DFT results

| Compound | Space group | System | Method | Average distance from each atom to its closest neighbor [Å] | Extent of the slab's atomic coordinates along the surface normal [Å] | Minimum interatomic distance [Å] |
|---|---|---|---|---|---|---|
| YNbO4 | P21 | (100) surface, 5.2 Å film | PBE | 1.987 | 4.328 | 1.835 |